{"formula": "amorphous In-Ga oxide (In:Ga = 1:2)", "case": "In atom (bonded to 5 O; 2.75 Å from the defect) at interstitial H (charge -1; as H on metal; nearest metals Ga at 1.5 Å, Ga at 2.1 Å, In at 2.8 Å, Ga at 2.8 Å and In at 2.9 Å)", "xc": "LAK on r2SCAN geometries", "remark": "such values missed their lab check, which had only other elements; a learned potential made the glass; usually not the lowest form at this charge", "¹¹⁵In nuclear quadrupole coupling constant (C_Q) [MHz]": -134}
{"formula": "*MoO(OH)I2 + *H → *MoOI2 + *H2O on Mo(321)", "xc": "harmonic transition-state theory on RPBE//rev-vdW-DF2", "remark": "a bond is so stretched that an adsorbate may be little more than its pieces; the path may rise further; the barrier may be far too high, as the path may not begin at the reactant's lowest pose; only an estimate, as no saddle converged", "log10 of the forward rate coefficient in s⁻¹ per surface site at 200 °C, for unit coverages of the reactants": -8.9, "log10 of the forward rate coefficient in s⁻¹ per surface site at 300 °C, for unit coverages of the reactants": -5.1, "log10 of the forward rate coefficient in s⁻¹ per surface site at 400 °C, for unit coverages of the reactants": -2.4, "log10 of the backward rate constant in site⁻¹ s⁻¹ at 300 °C and unit coverages": 2.9}